Simulation summary

Crystal, Case, Functional, Remark, Result
amorphous InGaZnO_x (In/Ga/Zn molar ratio 3/1/1), "O atom (bonded to 3 In and 1 Zn; 3.39 Å from the defect) at interstitial H (charge -1; as a hydroxyl; nearest metals Zn at 2.5 Å, In at 2.6 Å, In at 2.6 Å, Ga at 2.6 Å and In at 2.9 Å)", r²SCAN, "not checked against measurements; a learned potential made the glass; metals trap two of the electrons, and in HSE06 such forms are almost never as stable as charge +1; includes a lasting rearrangement of the glass; without the cell's charged background, about 0.2 eV higher per unit of positive charge; with the core hole its sign may differ", initial-state O 1s binding-energy shift (relative to its element's mean in the defect-free film) -0.36 eV; initial-state O 1s binding-energy shift (relative to the same atom without the defect) -0.41 eV
amorphous InGaZnO_x (In/Ga/Zn molar ratio 1/1/4), "O atom (bonded to 1 Ga and 2 Zn; 3.08 Å from the defect) at an O vacancy (charge 0; the missing O was bonded to 4 Zn; nearest metals Zn at 1.6 Å, Zn at 1.7 Å, Zn at 1.8 Å, Zn at 1.8 Å and Ga at 3.5 Å)", r²SCAN, not checked against measurements; a learned potential made the glass; with the core hole its sign may differ, initial-state O 1s binding-energy shift (relative to its element's mean in the defect-free film) 0.02 eV; initial-state O 1s binding-energy shift (relative to the same atom without the defect) 0.07 eV
a-InZnO (In:Zn = 1:5), "O atom (bonded to 1 In and 3 Zn; 3.89 Å from the defect) at interstitial H (charge -1; as a hydroxyl; nearest metals Zn at 2.5 Å, Zn at 2.6 Å, Zn at 2.6 Å, Zn at 2.7 Å and In at 2.7 Å)", r²SCAN, "not checked against measurements; a learned potential made the glass; it may ionize in a larger cell; metals trap two of the electrons, and in HSE06 such forms are almost never as stable as charge +1; includes a lasting rearrangement of the glass; without the cell's charged background, about 0.2 eV higher per unit of positive charge; with the core hole its sign may differ", initial-state O 1s binding-energy shift (relative to its element's mean in the defect-free film) 0.40 eV; initial-state O 1s binding-energy shift (relative to the same atom without the defect) 0.13 eV
a-InZnO (In:Zn = 5:1), interstitial H (charge -1; with two electrons trapped on metals), r²SCAN, "not checked against measurements; a learned potential made the glass; without the cell's charged background, about 0.2 eV higher per unit of positive charge; with the core hole its sign may differ; most sites may ionize in a larger cell; some sites aren't minima in HSE06; most sites include a lasting rearrangement of the glass; most sites are probably less stable than at charge +1", "initial-state O 1s binding-energy shift (averaged over the O other than a hydroxyl's within 4 Å of the defect, relative to the same atoms without it, mean over 29 sites) -0.03 eV; initial-state O 1s binding-energy shift (averaged over the O other than a hydroxyl's within 4 Å of the defect, relative to the same atoms without it, lowest of 29 sites) -0.16 eV; initial-state O 1s binding-energy shift (averaged over the O other than a hydroxyl's within 4 Å of the defect, relative to the same atoms without it, highest of 29 sites) 0.28 eV"